Zr(NEtMe)4 adsorbed on bare bixbyite In2O3(111), coverage 0.56 per nm², intact by r2SCAN+rVV10 (remark: not checked against measurements) => binding energy to the surface (negative if bound) -3.32 eV
Si in place of Al at the 180° domain wall on (11-20) in wurtzite AlN, the armchair inversion boundary, charge +1, one defect per 107 Å² of wall by LDA on r2SCAN+rVV10 geometries (remark: not checked against measurements; uncorrected for its images' field, which can attract the wall) => E_bind (defect–wall, positive when attractive) 0.038 eV, absolute energy difference between the two domains 0.000 eV
α-cristobalite SiO2(101) with 4.9 Q³ silanols/nm², C atom (in C10H18HfNO; bonded to H, O and 2 C) of the adsorbed product of the step O-Hf(C5H5)(NMe2)2* + iPrOH → O-Hf(C5H5)(NMe2)(OiPr)* + HNMe2 (earlier: HfCp(NMe2)3 binds at O-H and loses NMe2 as HNMe2), coverage 0.61 per nm² by PBEsol ΔSCF on r2SCAN+rVV10 geometries (remark: not checked against measurements; the product may have lower forms) => core-level C 1s binding-energy shift (relative to C bonded to H, O and 2 C in gaseous iPrOH) -0.42 eV
LaF3(0001), reaction LaH* + F* + H2(g) → LaH2* + HF(g) at a top La atom (originally bonded to 9 F), 1.33 nm² cell by HSE06-D3(BJ)//r2SCAN+rVV10 (remark: not checked against measurements) => ΔE_uptake of the ligand 2.23 eV
clean W(110), reaction MoCl5 → MoCl4* + Cl* at a full inhibitor layer of tris(dimethylamino)(methyl)silane (bound by SiMe(NMe2)3 → SiC5H15N2* + C2H6N*; 1.3 per nm²), less one molecule per cell,, 1.48 nm² cell, gas at 10 Pa by transition-state theory on rev-vdW-DF2//r2SCAN+rVV10 (remark: not checked against measurements; other bonds change too; the product can fall back, so it assumes a further step that takes 1 s; with estimated vibrations) => log10 of the net turnover frequency in s⁻¹ at 250 °C, neglecting competing reactions 2.1, log10 of the net turnover frequency in s⁻¹ at 400 °C, neglecting competing reactions 1.8, log10 of the net turnover frequency in s⁻¹ at 550 °C, neglecting competing reactions 1.7
osmium atom replacing molybdenum in a free-standing 2H-MoS2 monolayer by r2SCAN+rVV10 (remark: such values missed their lab check) => (+2/+1) level relative to the valence band maximum -0.02 eV, (+2/+1) level's depth below the conduction band minimum 1.78 eV, (+2/+1) transition level referenced to vacuum -6.18 eV, (+1/0) level relative to the valence band maximum 0.83 eV, (+1/0) level's depth below the conduction band minimum 0.94 eV, (+1/0) transition level referenced to vacuum -5.33 eV
amorphous Al2O3 with 7.2 OH per nm², reaction O-H* + Ru(chd)(CO)3 → O-Ru(CO)3(chd·H)* (Ru(chd)(CO)3 = tricarbonyl(1,3-cyclohexadiene)ruthenium), 1.11 nm² cell by rev-vdW-DF2//r2SCAN+rVV10 (remark: not checked against measurements; one patch of a glass that a learned potential made; the slab has a lower form) => E(adsorbed products) − E(separated reactants) 0.31 eV
Au in Fm-3m, No. 225, freestanding NW (wire axis ∥ [100], D = 0.87 nm), 14 atoms per repeat, 300 K, current along the wire by PBEsol on rescaled r2SCAN geometries (remark: not checked against measurements; partly reconstructed from the ideal cut) => Sharvin conductance 7.93 G₀, specific ballistic conductance Gb/A 1.05 ×10¹⁵ S/m², (G_bal/A)/(G_bal/A)_bulk 1.19, conductivity ratio σ/σ_bulk assuming equal, constant relaxation times 0.979
adsorbed copper cluster of 3 atoms on clean GaAs(110), unreacted with the surface by rev-vdW-DF2 (remark: the same calculation in r2SCAN+rVV10 missed its lab check; an atom lies within the surface) => energy of the heaped or upright form less the flat-lying form 0.08 eV
β-Si3N4(0001) with 6.0 NH2 and 6.0 NH per nm², etch step (*N)2(*NH)TiF + HF(g) + H2O(g) → (*N)2TiF2···*NH2 + H2O(g) (HF adding across the Ti-N back bond (to *NH), with H2O as the proton's relay; Ti in place of the reacting Si atom), 1.50 nm² cell by r2SCAN+rVV10 (remark: this method missed its lab check on barriers; a lower path may exist) => ΔE‡ relative to the adsorbed reactants 0.74 eV, saddle-point energy relative to the separated-reactant asymptote -0.56 eV, transition-state energy relative to the adsorbed products 0.91 eV
otherwise clean Si(001)-2×1, with one P atom just under the site, reaction BH2* → BH* + H* (decomposition of an adsorbed fragment; the group's H moves to a surface Si atom that is three or more bonds from its site, and its B atom bonds to a surface Si atom that is two bonds from its site) at the two atoms of one dimer (Si-BH2 and Si-H), 2.36 nm² cell by rev-vdW-DF2//r2SCAN+rVV10 (remark: r2SCAN+rVV10 missed its lab check on barriers; its electronic state is in doubt; the surface rearranged as it relaxed) => Ea 1.16 eV, activation energy of the reverse reaction 1.04 eV
amorphous InGaZnO4 of low density (5.24 g/cm³), O atom (neighbours Ga at 1.87 Å (which has 4 O), Zn at 2.04 Å (4 O), In at 2.25 Å (6 O), In at 2.25 Å (5 O); 3.89 Å from the defect) at an O vacancy holding one H (charge -1; as H on metal; the missing O was bonded to 2 In and 2 Zn; nearest metals Zn at 2.1 Å, In at 2.2 Å, In at 2.3 Å, Zn at 2.3 Å and Ga at 3.4 Å) by HSE06 ΔSCF on r2SCAN geometries (remark: not checked against measurements; a learned potential made the glass; it may ionize in a larger cell; metals trap two of the electrons, and in HSE06 such forms are almost never as stable as charge +1; without the cell's charged background, about 0.2 eV higher per unit of positive charge) => ΔBE(O 1s) relative to the O mean in the defect-free film -0.14 eV
adsorbed HfI4 on bare Ru(0001), coverage 0.99 per nm², intact by r2SCAN+rVV10 (remark: partly dissociated, with a bond stretched by over 18%) => deformation energy of the surface 0.22 eV, distortion energy of the adsorbate, E_dist,ads 4.49 eV, interaction energy between the distorted adsorbate and distorted surface -10.32 eV, dispersion component of the adsorption energy from the nonlocal correlation functional -1.41 eV, change in vibrational zero-point energy (ZPE) due to adsorption 0.01 eV, highest harmonic wavenumber of the adsorbate 249 1/cm
gas-phase dissociative electron attachment e⁻ + MoO2Cl(OtBu) → MoO2Cl⁻ + OtBu by ωB97M-V//ωB97X-D3(BJ) (remark: not checked against measurements; a ground state's spin is unsure) => 0 K thermochemical threshold energy 1.69 eV
reaction CH3* → CH2* + H* on Al-terminated RuAl(100) precovered with 7.4 CH3 per nm², 1.07 nm² cell by r2SCAN+rVV10//rev-vdW-DF2 (remark: the same calculation in rev-vdW-DF2 missed its lab check on clean surfaces' barriers) => reverse activation energy relative to the separately adsorbed products 1.32 eV, change in transition-state energy from the clean surface, with both energies relative to the gas 0.35 eV
isolated K⁰–Te⁰ atom pair, lowest electronic state found, head-on collision, by centre-of-mass energy by scalar-relativistic r2SCAN (remark: not checked against measurements) => minimum internuclear distance at a collision energy of 1000 eV 0.603 Å, minimum internuclear distance at a collision energy of 3000 eV 0.4091 Å
La1 Si2 in I41/amd, No. 141, lanthanum vacancy defect by RPBE (remark: the same calculation in r2SCAN missed its lab check on diffusion in compounds) => effective formation energy at 300 °C and exact stoichiometry 0.72 eV
OH-terminated amorphous HfO2 (6.7 OH nm⁻²), bis(cyclopentadienyl)dimethylhafnium adsorbed on a full inhibitor layer of bis(dimethylamino)dimethylsilane (bound by SiMe2(NMe2)2 + H* → SiC4H12N* + C2H7N; 1.7 per nm²), less one molecule per cell,, 1.19 nm² cell by transition-state theory on HSE06-D3(BJ)//r2SCAN+rVV10 (remark: not checked against measurements; one patch of a glass that a learned potential made; with estimated vibrations) => activation energy for molecular desorption from the Arrhenius equation at 250 °C 1.33 eV, log10 of the molecular desorption rate constant in s⁻¹ at 150 °C 1.9, log10 of the molecular desorption rate constant in s⁻¹ at 250 °C 5.0, log10 of the molecular desorption rate constant in s⁻¹ at 350 °C 7.0
m-ZrO2 (011) slab in vacuum (P21/c, 8 cation layers), with 1 HF taken up on each face per 38 Å² cell by LDA on r2SCAN+rVV10 geometries (remark: not checked against measurements) => surface formation energy (mean of both faces, relative to the crystal and free HF at 0 K) 0.49 J m⁻², total energy referenced to the bulk monoclinic (P21/c) crystal and isolated HF molecules at T = 0 K 143.9 meV per cation, average adsorption energy E_ads per HF molecule, referenced to the clean slab (negative if favourable) -2.848 eV
one S atom on free-standing pristine hexagonal bilayer SiO2 by r2SCAN+rVV10 (remark: barely checked against measurements) => binding energy at the most stable site (relative to the free atom, positive if bound) 0.32 eV
an antiparallel bilayer of ZrSe2 sliding from AbC AcB to AbC BaC stacking, under a vertical pressure of 4 GPa, sites lettered from the bottom, anions in capitals by r2SCAN+rVV10 (remark: not checked against measurements) => 2D elastic coefficient C11 for an individual layer 72.7 N/m, 2D elastic coefficient C12 for an individual layer 13.8 N/m
bimolecular gas-phase exchange GaF3 + SiH2Cl2 → GaHF2 + SiHCl2F by transition-state theory with Eckart tunneling on CCSD(T)//ωB97X-D3(BJ) (remark: not checked against measurements; its basis overbinds saddles with such heavy atoms, so the barrier is probably too low) => log10 of the high-pressure-limit rate constant (cm³ molecule⁻¹ s⁻¹) at 100 °C -16.1, log10 of the high-pressure-limit rate constant (cm³ molecule⁻¹ s⁻¹) at 200 °C -15.8, log10 of the high-pressure-limit rate constant (cm³ molecule⁻¹ s⁻¹) at 300 °C -15.5, log10 of the high-pressure-limit rate constant (cm³ molecule⁻¹ s⁻¹) at 400 °C -15.3
ferroelectric LiNbO3, substitutional chromium impurity at the lithium site by DD-RSH-CAM => Cr–O nearest-neighbour bond length for charge +4 1.94 Å, off-center distance of the Cr dopant, charge state +4 0.27 Å, Cr–O nearest-neighbour bond length for charge +2 1.98 Å, off-center distance of the Cr dopant, charge state +2 0.21 Å, Cr–O nearest-neighbour bond length for charge +1 1.96 Å, off-center distance of the Cr dopant, charge state +1 0.23 Å
gas-phase ion-pair formation e⁻ + SrMe → Sr⁺ + CH3⁻ + e⁻ by B2GP-PLYP-D3(BJ)//ωB97X-D3(BJ) (remark: not checked against measurements) => 0 K thermochemical threshold energy 7.06 eV